Compound  Theory  Elongation of the equilibrium shape  Flatness of the equilibrium shape  Share of the equilibrium shape on its main form of face [%]  Mean surface energy of the equilibrium shape [J/m²]  Formation energy of a 5 nm particle [eV per atom]  Sphericity of the equilibrium shape
hexagonal La₂O₃  r2SCAN meta-GGA  1  1.064  69  0.79  -3.571  0.87